Simulation summary

transition-state theory on optB88-vdW//r2SCAN+rVV10 gives tetrakis(dimethylamido)hafnium adsorbed on a full inhibitor layer of 1,2-ethanedithiol (bound by ethanedithiol + NH2* → C2H5S2* + NH3; 3.4 per nm²), less one molecule per cell, on NH2/NH-terminated amorphous Si3N4 (4.3 NH2/nm², 4.3 NH/nm²) (in-plane cell area 1.16 nm², pressure of the gas 10 Pa) (remark: not checked against measurements; one patch of a glass that a learned potential made; the reference layer relaxed to a lower form; the slab has a lower form; with estimated vibrations) a log10 θ_mol,eq (fractional, non-reactive) at 250 °C of -5.7.
transition-state theory on HSE06-D3(BJ)//r2SCAN+rVV10 predicts that MoCl5 adsorbed on a full inhibitor layer of phenylphosphonic acid (bound by PhPO3H2 + OH* → PC6H6O3* + H2O; 3.6 per nm²) on a-Al2O3 with a surface OH coverage of 7.2 per nm² (in-plane cell area 1.11 nm², pressure of the gas 10 Pa) (remark: not checked against measurements; one patch of a glass that a learned potential made; the slab has a lower form; with estimated vibrations) has a log10 θ_mol,eq (fractional, non-reactive) at 400 °C of -5.3.
transition-state theory on optB88-vdW//r2SCAN+rVV10 gives HfCl4 adsorbed on a full inhibitor layer of butanethiol (bound by BuSH → C4H9S* + ½ H2; 5.7 per nm²), less one molecule per cell, on 0.25 ML O(hcp)/Ru(0001) in the (2×2) phase (in-plane cell area 1.76 nm², pressure of the gas 10 Pa) (remark: not checked against measurements; the reference layer relaxed to a lower form; with estimated vibrations) a log10 θ_mol,eq (fractional, non-reactive) at 250 °C of -8.5.
transition-state theory on rev-vdW-DF2//r2SCAN+rVV10 predicts that (1-ethyl-1,4-cyclohexadiene)(ethylbenzene)ruthenium adsorbed on SiO2 (amorphous, Si-CH3 surface density 4.1/nm²) (in-plane cell area 1.45 nm², pressure of the gas 10 Pa) (remark: not checked against measurements; one patch of a glass that a learned potential made; the slab may have a lower form) has a log10 θ_mol,eq (fractional, non-reactive) at 250 °C of -8.9.
transition-state theory on r2SCAN+rVV10 predicts that HfCl4 adsorbed on Cl-covered Cu(100) (θ = 0.5 ML, fourfold hollow, c(2×2)) (in-plane cell area 1.01 nm², pressure of the gas 10 Pa) (remark: not checked against measurements) has a log10 θ_mol,eq (fractional, non-reactive) at 250 °C of -8.7.
transition-state theory on rev-vdW-DF2//r2SCAN+rVV10 predicts that MoCl5 adsorbed on a full inhibitor layer of 3-hexyne (bound by hexyne → C6H9* + ½ H2; 3.2 per nm²) on clean c-TaN(100), distorted (in-plane cell area 1.54 nm², pressure of the gas 10 Pa) (remark: not checked against measurements; each molecule is taken to wait as the bound ion; its electronic state is in doubt; the adsorbed precursor is ionized, so this holds only at about one per cell; the ideal slab's distortion is peculiar to this cell; with estimated vibrations) has a log10 θ_mol,eq (fractional, non-reactive) at 400 °C of -3.3.
transition-state theory on r2SCAN+rVV10 gives (cyclopentadienyl)tris(dimethylamido)hafnium adsorbed on a full inhibitor layer of 1,2,4-triazole (bound by triazole + OH* → C2H2N3* + H2O; 4.2 per nm²) on a-HfO2 with a surface OH coverage of 6.7 per nm² (in-plane cell area 1.19 nm², pressure of the gas 10 Pa) (remark: not checked against measurements; one patch of a glass that a learned potential made; with estimated vibrations) a log10 θ_mol,eq (fractional, non-reactive) at 250 °C of -11.1.
transition-state theory on optB88-vdW//r2SCAN+rVV10 predicts that bis(ethylbenzene)molybdenum adsorbed on a full inhibitor layer of butylphosphonic acid (bound by BuPO3H2 → PC4H10O3* + ½ H2; 5.9 per nm²), less one molecule per cell, on bare Mo(110) (1.54 nm² cell, gas at 10 Pa) (remark: not checked against measurements; the reference layer relaxed to a lower form; with estimated vibrations) has a log10 θ_mol,eq (fractional, non-reactive) at 250 °C of -7.4.